| compound | space group | system | theory | remark | surface formation energy [J m⁻²] |
|---|---|---|---|---|---|
| IrPt8 intermetallic | I4/mmm | (001) face, 3.9 Å film | DFT-PBEsol | - | 2.29 |
| SrCa5S6 | C2/m | (010) surface, 18.1 Å film | DFT-HSE06 | - | 1.00 |
| ordered ZnS0.2Se0.4Te0.4 | Cm | (010) face, 8.2 Å film | Stillinger-Weber (force field) | - | 0.85 |
| iron palladium antimonide Fe2Pd8Sb | C2/m | (100) face, 20.0 Å film | DFT-HSE06 | doubtful: it includes the strain energy of another functional's geometry | 1.55 |